Calculated properties

formula & symmetry & case & measured & method & remark & computed band-gap energy [eV] \\
\hline
TiTaSi (100) & No. 129 & 10.7 Å film & - & LDA & - & 0.00 \\
TaMoAs$_2$ & No. 164 & - & - & HISS+SOC & - & 0.00 \\
Sc2RuAl3 & P63/mmc & (10-10) surface, 13.7 Å film & - & HSE06 & - & 0.00 \\
TaMo$_6$ & No. 148 & - & - & WC & - & 0.00 \\
In$_4$HgSe$_3$ & No. 31 & - & - & HISS & doubtful & 0.24 \\
Hf$_3$Mo$_2$Pd (010) & No. 65 & 20.6 Å film & - & TM & - & 0.00 \\
Mg$_3$STe$_2$ & No. 44 & - & - & HSE06 & - & 2.81 \\
VPt$_3$Zn$_2$ (101) & No. 123 & 10.7 Å film & - & HSE06 & - & 0.00 \\
Mg$_2$Pt (101) & No. 140 & 10.5 Å film & - & rMS-RPBEl & - & 0.00 \\
CaCdOS & No. 25 & - & - & PBEsol & - & 0.43 \\
WPtAu (110) & No. 129 & 9.8 Å film & - & HSE06 & - & 0.00 \\
magnesium orthogermanate & No. 164 & - & Mg2GeO4 (spinel, Fd-3m): optical gap 5.1 eV (film, spectroscopic ellipsometry) & r²SCAN & - & 4.30 \\
strontium selenate (001) & No. 14 & 6.9 Å film & - & HSE06 & - & 5.89 \\
FrCuO$_2$ (100) & No. 63 & 11.0 Å film & - & r2SCAN+D4 & - & 1.10 \\
AgCuAl$_2$Se$_4$ & No. 121 & - & - & HISS+SOC & - & 2.15 \\
TaNiSi (100) & No. 62 & 12.3 Å film & - & PBEsol & - & 0.00 \\
MgCd$_2$SSe$_2$ (11$\bar{2}$0) & No. 156 & 3.9 Å film & - & HSE06 & - & 2.93 \\
PbSnS$_2$ & No. 14 & ultrathin sheet, 2 layers & bulk PbSnS2 (Pnma): optical gap 1.05 eV & evGW0@PBEsol & - & 1.91 \\
Y$_2$ZnIn & - & film, in (110) orientation,, about 10 Å thick, with Sn for the outermost In & - & PBEsol & - & 0.00 \\
InBi & - & (010) film, about 8 Å thick (on the ordered crystal's own axes), with Tl for the outermost In & - & HSE06 & - & 0.00 \\
tetragonal Rh$_2$CoSb (100) & - & 7.9 Å film & - & SCAN+rVV10 & - & 0.00 \\
KRbZrCl$_4$Br$_2$ & No. 82 & - & - & HSE06 & - & 4.61 \\
InGaV2O8 & P2 & - & - & HSE06 & - & 3.05 \\
iridium & - & film, in (0001) orientation,, about 13 Å thick, with Pt for the outermost Ir & - & TASK & - & 0.00 \\